InGaZnO4 (amorphous), interstitial H (charge -1) | r2SCAN (remark: not checked against measurements; a learned potential made the glass; without the cell's charged background, about 0.2 eV higher per unit of positive charge; with the core hole its sign may differ; some sites aren't minima in HSE06; some sites include a lasting rearrangement of the glass; most sites probably have a lower form) | initial-state O 1s binding energy shift (averaged over O atoms within 4 Å of the defect, relative to the same atoms in the defect-free structure, mean of 63 sites): -0.12 eV | ΔBE(O 1s) (initial state, with defect minus without for the same atoms, mean over O at r ≤ 4 Å from the defect, min over 63 sites): -0.26 eV | initial-state O 1s ⟨EB(with defect) − EB(without defect)⟩ over the same O atoms within 4 Å of the defect (maximum of 63 sites): 0.19 eV
(101) surface of α-cristobalite SiO2 with 4.9 Q³ silanols/nm², band of the O-H stretch of hydrogen-bonded OH bonded to Si (the lower in wavenumber of 2 such; one mode per cell) at the reacting site after the step O-H* + SiMe2(NMe2)2 → O-SiMe(NMe2)2* + CH4, supercell cross-section 1.6 nm² | r2SCAN+rVV10 (remark: not checked against measurements; the product may have lower forms) | IIR per cell (E ⊥ surface): 1000 km/mol
amorphous 3:2:1 indium-gallium-zinc oxide, O atom (bonded to 3 In and 1 Zn; 3.88 Å from the defect) at an O vacancy holding one H (charge -1; as H on metal; the missing O was bonded to 2 In and 2 Ga; nearest metals Ga at 2.0 Å, In at 2.1 Å, In at 2.2 Å, Ga at 2.2 Å and In at 3.5 Å) | LAK on r2SCAN geometries (remark: such values missed their lab check; a learned potential made the glass; metals trap two of the electrons, and in HSE06 such forms are almost never as stable as charge +1) | ¹⁷O NMR quadrupolar coupling parameter C_Q: 3.56 MHz
pristine TiN(100), reaction Hf(NEtMe)4 → Hf(NEtMe)3* + NEtMe* (Hf(NEtMe)4 = tetrakis(ethylmethylamido)hafnium), simulation cell cross-section 1.16 nm² | RPBE//r2SCAN+rVV10 (remark: not checked against measurements) | E(adsorbed products) − E(separated reactants): 1.57 eV